First-principles data

crystal; case; functional; remark; electronic energy of the entrance-channel complex relative to the separated-reactant asymptote [kJ/mol]; electronic energy of transition state 1 (silicon–oxygen bond formation) referenced to the infinitely separated reactants [kJ/mol]; relative electronic energy of the first intermediate (adduct, separated reactants = 0) [kJ/mol]; electronic energy of the second transition state (hydrogen transfer) with respect to the isolated reactants [kJ/mol]; relative electronic energy of the second intermediate (adduct, separated reactants set to zero) [kJ/mol]; ΔE_el of the H-transfer transition state TS3 vs. separated reactants [kJ/mol]
hydrolysis of the Si–O bond in the SiO2 cluster model Si(OSiH3)2(OH)-OSiH3 by H2O in aqueous solution; pure water, 3 explicit water molecules added, via the associative pathway; ωB97M-V/SMD//B3LYP-D4; this method missed its lab check; -35.9; -7.6; -9.1; 18.0; 10.3; 15.8